Task: estimate the vdW-DF-cx result for TaNb₃Pt₅ (space group Imm2) (remark: doubtful: it includes the strain energy of another functional's geometry).
Answer: Ta₄Pt₅–Nb₄Pt₅ mixing energy (I4/mmm endmembers as reference) -1.232 meV/atom